Within DFT (r2SCAN), cubic CaZrF6 [Fm-3m] is found to have a D$_{calc}$ of 2.62 g/cc, an energy above the convex hull of competing phases of 33 meV per atom and a cohesive energy of 5.74 eV per atom.

Within DFT (r2SCAN), MoPt$_2$Si$_3$ [Pmc2$_1$, #26] is found to have a D$_{calc}$ of 10.73 g/cc, an energy above the convex hull of competing phases of -13 meV per atom, a cohesive energy of 5.81 eV per atom and a DOS(E$_F$) of 0.18 per eV per atom.

Within DFT (r2SCAN), Ca$_2$SbH$_2$ [I4/mmm, #139] is found to have a D$_{calc}$ of 3.59 g/cc, an energy above the convex hull of competing phases of -24 meV per atom, a cohesive energy of 3.14 eV per atom and a DOS(E$_F$) of 0.13 per eV per atom.

Within DFT (r2SCAN), D019 La$_3$Al is found to have a D$_{calc}$ of 5.95 g/cc, an energy above the convex hull of competing phases of -26 meV per atom, a cohesive energy of 4.11 eV per atom and a DOS(E$_F$) of 1.15 per eV per atom. As measured, it has a density of 5.971 g/cm³ (hexagonal, X-ray density).

KInO$_2$ [R$\bar{3}$m, #166] was studied in DFT (r2SCAN), where its D$_{calc}$ equals 5.33 g/cc, its energy above the convex hull of competing phases equals -117 meV per atom and its cohesive energy equals 4.05 eV per atom.

Within DFT (r2SCAN), KZnP [P6$_3$/mmc, #194] is found to have a D$_{calc}$ of 3.10 g/cc, an energy above the convex hull of competing phases of -106 meV per atom and a cohesive energy of 2.50 eV per atom.

Ce3SnN [Pm-3m] was studied in DFT (r2SCAN), where its D$_{calc}$ equals 7.49 g/cc, its energy above the convex hull of competing phases equals -36 meV per atom, its cohesive energy equals 5.11 eV per atom and its DOS(E$_F$) equals 1.15 per eV per atom.

CaCeHg$_2$ [Fm$\bar{3}$m, #225] was studied in DFT (r2SCAN), where its D$_{calc}$ equals 8.81 g/cc, its cohesive energy equals 2.29 eV per atom and its DOS(E$_F$) equals 1.09 per eV per atom.

Cs$_2$LiLuBr$_6$ [Fm$\bar{3}$m, #225] was studied in r2SCAN+rVV10, where its D$_{calc}$ equals 4.78 g/cc, its energy above the convex hull of competing phases equals -18 meV per atom and its cohesive energy equals 3.74 eV per atom.

NaCl-type ThSb was studied in r2SCAN+rVV10, where its D$_{calc}$ equals 9.18 g/cc, its energy above the convex hull of competing phases equals -46 meV per atom, its cohesive energy equals 5.66 eV per atom and its DOS(E$_F$) equals 0.73 per eV per atom.

Within DFT (r2SCAN), NaAgCdSe2 [P3m1] is found to have a D$_{calc}$ of 5.51 g/cc, an energy above the convex hull of competing phases of 16 meV per atom and a cohesive energy of 2.75 eV per atom.